Compound	Case	Method	Remark	Core-level C 1s binding-energy shift (relative to C bonded to 4 H in gaseous CH4) [eV]
(101) surface of α-cristobalite SiO2 with a single-silanol density of 4.9 nm⁻²	C atom (in C5H7CuO2; bonded to H and 2 C) of the adsorbed product of the step O-H* + Cu(acac)2 → O-Cu(acac)* + Hacac, surface concentration Γ = 0.61 nm⁻²	HSE06 ΔSCF on r²SCAN+rVV10 geometries	not checked against measurements; the product may have lower forms	-0.59